DFT results

formula & symmetry & theory & density of states within about 0.2 eV of the Fermi level [states/eV per atom] \\
\hline
In$_{2}$SnGeAs$_{2}$ & No. 1 & TASK & 0.122 \\